DFT results

tetragonal Ca2CoRu3Ge4 (P-4m2); r2SCAN meta-GGA; compression modulus 107 GPa
orthorhombic TaCuZnGa (Pmmm); r2SCAN meta-GGA; compression modulus 160 GPa
Nb2Pd8Pt (C2/m); r2SCAN meta-GGA; compression modulus 206 GPa
RbMo3Te3 (P63/m); r²SCAN+rVV10; compression modulus 34 GPa
Be2PN3 (Cmc21); r2SCAN meta-GGA; compression modulus 231 GPa
hexagonal CsGdS2 (P63/mmc); r²SCAN+rVV10; compression modulus 46 GPa
Mg3In2F8 (C2/m); r²SCAN+rVV10; compression modulus 23 GPa
Sc3Cu3GeSi2 (P-62m); r2SCAN meta-GGA; compression modulus 117 GPa